gas-phase dissociation ZnMe(nPr) → Zn(nPr) + CH3 / PBE0-D3(BJ)//ωB97X-D3(BJ) (remark: not checked against measurements) / bond strength (BDE, 0 K): 2.97 eV
perovskite BaTiO3 with 6 Zr for Ti in 8 formula units, one quasi-random cell, stress-free, space group P4mm, pseudocubic axes a ≤ b ≤ c / r2SCAN+rVV10 (remark: this method missed its lab check; the cell is polar, so this may be a frozen ferroelectric's response; its symmetry isn't settled) / a-axis soft-mode frequency: 86 cm⁻¹ / b-axis soft-mode frequency: 86 cm⁻¹ / frequency of the soft mode polarized along c: 118 cm⁻¹ / proportion of the ionic dielectric response along a arising from the soft phonon: 0.29 / ratio of the soft-mode dielectric strength to the ionic permittivity along b: 0.29 / fraction of the c-axis ionic permittivity due to the soft mode: 0.36
H-passivated Ge(001)-(2×1) with +1.5% biaxial in-plane strain, reaction H* + H* → H2(g) (recombinative desorption; both atoms leave one Ge atom) with both atoms from the first of two neighbouring top atoms that aren't dimerised (GeH-H and GeH-H), 2.64 nm² slab cell / transition-state theory on rev-vdW-DF2//r2SCAN+rVV10 (remark: r2SCAN+rVV10 missed its lab check on barriers) / log k (base 10, s⁻¹), 300 °C: 1.1 / log k (base 10, s⁻¹), 400 °C: 2.9 / log k (base 10, s⁻¹), 500 °C: 4.3
the gas-phase ion-pair formation e⁻ + RuOF → RuO⁺ + F⁻ + e⁻ / B2GP-PLYP-D3(BJ)//ωB97X-D3(BJ) (remark: not checked against measurements; a ground state's spin is unsure; spin-contaminated) / thermochemical threshold at 0 K: 9.75 eV
β-Ga2O3 [C2/m], W on Ga's site, on the 4i site with 6 O neighbours at a mean 2.00 Å / r2SCAN with HSE06 band edges (remark: an unsure finite-size correction) / ZPL (e⁻ capture at q = +3): 2.33 eV / dFC (electron capture, initial charge state +3): 0.97 eV / mean phonon energy ħω for electron capture at q = +3: 79 meV / lower bound on the Huang–Rhys factor S for electron capture in charge state +3: 12.2 / classical NMP barrier (e⁻ capture, initial charge state +3): 0.48 eV / emission linewidth at 300 K for electron capture by the +3 charge state: 0.68 eV
GB diffusion of S in fcc Ag, Σ9 (221)[1-10] symmetric tilt boundary / RPBE (remark: the same calculation in r2SCAN missed its lab check; may depend on the cell's width) / S interstitial(cy) migration barrier along [11-4]: 0.86 eV
Si•(Si₂Ge) dangling bond near the HfO2/SiO2/Si0.75Ge0.25(001) interface with the Si0.75Ge0.25 held to the Si in-plane lattice, 0.4 Å into the Si0.75Ge0.25 from interface 1, the upper (001) face of Si0.75Ge0.25 against SiO2, total charge +1, reaction: Si-H → bare Si + H in a nearby bond / DFT (r2SCAN) (remark: one path at one site in one model; the products have a lower arrangement; only H's modes are counted; the same calculation in HSE06 missed its lab check) / ZPE correction to Ea,fwd with ordinary hydrogen (protium): -0.070 eV / zero-point vibrational energy (ZPVE) correction to the forward barrier height, deuterium case: -0.050 eV / ZPVE correction to the reverse reaction barrier with H: -0.082 eV / zero-point contribution to the barrier of the back reaction with deuterium: -0.058 eV / ZPE correction to ΔE_rxn with ordinary hydrogen (protium): 0.012 eV / ΔZPE of reaction for D: 0.008 eV
cerium-doped tetragonal-phase ZrO2 (P42/nmc), doping level 6.25% of cation sites, film constrained in plane to the (111) net of the polar phase, biaxially strained by -1%, own lowest-energy orientation, alloy modeled by one Zr30Ce2O64 SQS / HSE06 on r2SCAN+rVV10 geometries (remark: not checked against measurements) / calculated band gap (counting any defect levels): 4.30 eV
polar orthorhombic (Pca21) HfO2 with Gd on 6.25% of the cation sites and compensating vacancies on 1.56% of the O sites, (001) film at +3% biaxial strain, one quasi-random Hf30Gd2O63 cell, single domain, axis 1 the long one and 3 along the polarization as counted from fluorite / DFT (LDA) (remark: not checked against measurements) / effective thin-film piezoelectric coefficient d33,f (substrate-clamped, along the surface normal): -7.20 pm/V
the gas-phase ion-pair formation e⁻ + Si(O)HMe → Si(O)Me⁺ + H⁻ + e⁻ / r2SCAN-D4//ωB97X-D3(BJ) (remark: not checked against measurements) / thermochemical threshold at 0 K: 10.99 eV
aqueous conversion of [Pb(C6H5O7)(H2O)2]⁻ (roughly square pyramidal, singlet, ligand bound by 1 alcohol OH and 2 carboxyl O, protonated at coordinated alcohol O) to [Pb(C6H5O7)(H2O)]⁻ (seesaw, singlet, ligand bound by 1 alcohol OH and 2 carboxyl O, protonated at coordinated alcohol O), balanced by liquid water; ligand, in any protonation state: citrate / LC-ωPBE-D3(BJ)/SMD//B3LYP-D4 with no outer waters (remark: not checked against measurements) / ΔG⦵ at 25 °C: -6.6 kJ mol⁻¹
amorphous mixed oxide of indium, gallium and zinc in the atomic proportions 1:2:1, In atom (bonded to 5 O; 3.94 Å from the defect) at an O vacancy (charge 0; the missing O was bonded to 1 In, 2 Ga and 1 Zn; nearest metals Ga at 1.6 Å, In at 1.7 Å, Ga at 2.5 Å, Zn at 2.6 Å and In at 3.8 Å) / DFT (r2SCAN) (remark: such values missed their lab check, which had only other elements; a learned potential made the glass) / ¹¹⁵In C_Q: 307 MHz / ηQ: 0.35
amorphous InGaZnO4 of low density (4.75 g/cm³), H atom (neighbours Zn at 1.68 Å (which has 3 O), Ga at 1.95 Å (4 O); nearest O at 2.62 and 2.69 Å) at interstitial H (charge 0; as H on metal; nearest metals Zn at 1.7 Å, Ga at 2.0 Å, Zn at 3.3 Å, Zn at 3.7 Å and In at 3.7 Å) / LAK on r2SCAN geometries (remark: a learned potential made the glass; the structure isn't a minimum in HSE06; this form is never the stable one in HSE06) / ¹H a_iso: 489 MHz / principal hyperfine parameter Aii of ¹H (smallest in magnitude): 486 MHz / second-strongest principal hyperfine coupling to the hydrogen-1 nucleus: 488 MHz / largest-magnitude principal value of the ¹H hyperfine tensor: 492 MHz
Mo-rich antiphase boundary on (0 0 1) with displacement vector 1/3[0 0 -1] in C11b MoSi2 / LAK + Landauer transport (remark: the same calculation in r2SCAN missed its lab check on pure metals' clean boundaries; sensitive to the cell, as the crystal has few channels) / RA: 19.2 fΩ m² / average electron reflection coefficient: 66.5 % / conductance per area from the Landauer formula: 0.03459 ×10¹⁵ S/m²
bare Si(100), with buckled dimers (p(2×2)), Cl atom (bonded to Si of the surface) of reacted HCl (split into Cl (on Si) and H (on Si)), coverage 0.85 per nm² / PBEsol ΔSCF on r2SCAN+rVV10 geometries (remark: other products may be lower) / Cl 2p3/2 XPS binding energy referred to the vacuum level of the surface before adsorption and calibrated to a single measured peak: 203.96 eV
isolated neutral Cu–In atom pair, most stable electronic state found, E = 0 for the dissociated atoms / scalar-relativistic LDA (remark: not checked against measurements) / interaction energy at a separation of 1.3 Å: 38.11 eV / interaction energy at a separation of 1.4 Å: 23.51 eV / interaction energy at a separation of 1.5 Å: 13.95 eV / interaction energy at a separation of 1.6 Å: 7.766 eV / interaction energy at a separation of 1.8 Å: 1.158 eV / interaction energy at a separation of 2 Å: -1.588 eV
α-quartz SiO2 [P3_221], complex formed by oxygen-site nitrogen and silicon-site aluminum (N_O–Al_Si), charge 0, spin 1, about C1 symmetry, nucleus: O with 2 Si at 1.59 to 1.62 Å, 2.61 Å from the atom with the most spin / PBEsol on HSE06 geometries / isotropic hyperfine interaction with the oxygen-17 nucleus: -8.33 MHz / ¹⁷O dipolar hyperfine coupling T (A∥ = a_iso + 2T): -3.49 MHz / CQ(¹⁷O): -4.69 MHz / integrated spin magnetization in the atom's Voronoi volume: 0.049 electrons
adsorbate-free monoclinic HfO2(-111) surface, ordered monolayer of the phosphonic acid C12H27O3P (R-PO(OH)2 → RPO3H* + H*, R = dodecyl, H* on a surface anion), 4.58 molecules per square nanometre, with 2 in the computational cell / rev-vdW-DF2 (remark: this kind of calculation missed its lab check; such changes were mostly too negative; a proton has passed between the heads, so the equation gives their average form) / work function change upon coating (vacuum level shift, no band bending): -1.31 eV
aqueous [MoOF4(OH)]²⁻, octahedral, doublet / ωB97M-V/SMD//B3LYP-D4 with no outer waters / net atomic charge of molybdenum from intrinsic atomic orbitals: 1.92 e / ⟨q_IAO⟩ of the F ligands: -0.68 e / IAO charge q(O) of the oxo group: -0.66 e / hydroxide ligand IAO charge: -0.54 e / max q_IAO(H): 0.382 e / Mo spin population: 0.95
ReOF4 → ReF4 + O (gas phase) / ωB97M-V//ωB97X-D3(BJ) (remark: not checked against measurements) / bond strength (BDE, 0 K): 6.05 eV
PhEt adsorbed on Ru(10-15), PhEt: ethylbenzene / r2SCAN+rVV10//rev-vdW-DF2 (remark: the same calculation in rev-vdW-DF2 missed its lab check on binding energies) / adsorption free energy in the harmonic approximation at 200 °C and 10 Pa: -1.81 eV / adsorption free energy in the harmonic approximation at 300 °C and 10 Pa: -1.52 eV / adsorption free energy in the harmonic approximation at 400 °C and 10 Pa: -1.24 eV
hydroxylated rutile SnO2(110) (4.7 terminal OH nm⁻², 4.7 bridging OH nm⁻²), reaction O-GaMe2* + H2O → O-GaMe(OH)* + CH4 (co-reactant's ligand exchange; following O-H* + GaMe3 → O-GaMe2* + CH4; the grafted Ga is bonded to one O and one OH of the surface), 1.29 nm² slab cell / HSE06-D3(BJ)//r2SCAN+rVV10 (remark: r2SCAN+rVV10 missed its lab check on barriers; sensitive to the slab's thickness) / barrier height referenced to the adsorbed state: 1.37 eV / transition state energy with respect to the isolated reactants: 0.59 eV / Ea,rev (from an intermediate): 2.12 eV
gas-phase protolysis TiCpCl3 + HCOOH → Ti(HCOO)CpCl2 + HCl / PW6B95-D3(BJ)//ωB97X-D3(BJ) (remark: the same calculation in ωB97M-V missed its lab check on activation energies) / Δ‡H at 298 K (singlet PES, referenced to separated reactants): 23.1 kJ mol⁻¹
InP [F-43m], in biaxial tension in (111), equal strains in the plane, free along its normal / DFT (r2SCAN) / perpendicular strain ε⊥ at an in-plane biaxial strain of 12%: -5.5 % / perpendicular strain ε⊥ at an in-plane biaxial strain of 14%: -6.2 % / perpendicular strain ε⊥ at an in-plane biaxial strain of 16%: -6.9 % / perpendicular strain ε⊥ at an in-plane biaxial strain of 18%: -7.5 % / perpendicular strain ε⊥ at an in-plane biaxial strain of 20%: -8.2 % / perpendicular strain ε⊥ at an in-plane biaxial strain of 22%: -8.8 %
gaseous BH2(SMe), name: (methanethiolato)borane / ωB97M-V without VV10//ωB97X-D3(BJ) / permanent dipole moment (PDM): 1.67 D
gas-phase reaction SnCl3(SMe) → SnCl3 + SMe / a collision-limit estimate on PBE0-D3(BJ) (remark: not checked against measurements) / log10 of the upper limit to the high-pressure-limit rate constant (s⁻¹) at 200 °C: -10.1 / log10 of the upper limit to the high-pressure-limit rate constant (s⁻¹) at 300 °C: -5.1 / log10 of the upper limit to the high-pressure-limit rate constant (s⁻¹) at 400 °C: -1.6
bare tungsten(110), reaction Mo(MeCp)(CO)2(NO) → O* + C8H7MoNO2* (Mo(MeCp)(CO)2(NO) = dicarbonyl(methylcyclopentadienyl)(nitrosyl)molybdenum) at a full inhibitor layer of acetic acid (bound by AcOH → C2H3O2* + ½ H2; 7.4 per nm²), less one molecule per cell,, lateral cell area: 1.48 nm² / r2SCAN+rVV10 / reacting N–O bond distance at the saddle point: 1.61 Å / reacting N–W bond distance at the saddle point: 3.39 Å / reacting O–W bond distance at the saddle point: 1.82 Å
the gas-phase dissociative electron attachment e⁻ + CdMe2 → CdMe⁻ + CH3 / PBE0-D3(BJ)//ωB97X-D3(BJ) (remark: not checked against measurements) / thermochemical threshold at 0 K: 1.71 eV
the reaction Ru(dmbd)(CO)* → Ru(dmbd)* + CO* on Al-terminated RuAl(100), dmbd: 2,3-dimethylbutadiene / harmonic transition-state theory on optB88-vdW//rev-vdW-DF2 (remark: the same calculation in rev-vdW-DF2 missed its lab check on barriers) / log10 of the forward rate coefficient in s⁻¹ at 200 °C: -6.8 / log10 of the forward rate coefficient in s⁻¹ at 300 °C: -3.3 / log10 of the forward rate coefficient in s⁻¹ at 400 °C: -0.9 / lg(k_rev/s⁻¹) at 300 °C, site-normalised, unit coverages: 7.9
wurtzite BeO, oxygen–beryllium divacancy (Vac_O–Vac_Be), minimum-energy configuration at every charge state / DD-r2SCAN (remark: not checked against measurements) / V_rel (q = -2, EF = VBM): 2.4 Å3 / trace of the relaxation volume tensor for q = -2, EF at the CBM: -13.9 Å3 / ∂E^f/∂ε_biax, (001) plane, tensile ε > 0, q = -2, EF = VBM: -158 meV/% / linear coefficient of E_f(ε) for uniaxial stress in the [100] direction, ε > 0 in tension, charge state -2, εF at the VBM: -59 meV/%
adsorbate-free In2O3(111) (bixbyite), ligand transfer O* + NbF5 → O-NbF4* + F*, which hands F to a top In atom (originally bonded to 5 O), lateral cell area of 1.78 nm² / transition-state theory on rev-vdW-DF2//r2SCAN+rVV10 (remark: not checked against measurements; a higher saddle may lie on the way) / log10 of the surface reaction rate constant in s⁻¹ at 150 °C, from the adsorbed state: 0.5 / log10 of the surface reaction rate constant in s⁻¹ at 250 °C, from the adsorbed state: 2.8 / log10 of the surface reaction rate constant in s⁻¹ at 350 °C, from the adsorbed state: 4.4
Li3Ga2 [R-3m], structure optimized with r2SCAN / LAK + Boltzmann transport with a constant mean free path (remark: not checked against measurements) / Δρ⊥/ρ0 (orbital, averaged over three axes, Bλ = 100 T·nm): 0.95 % / Δρ⊥/ρ0 (orbital, averaged over three axes, Bλ = 1000 T·nm): 18 % / longitudinal orbital MR (three-axis average, field × mean free path = 100 T nm): 0.37 % / longitudinal orbital MR (three-axis average, field × mean free path = 1000 T nm): 13 %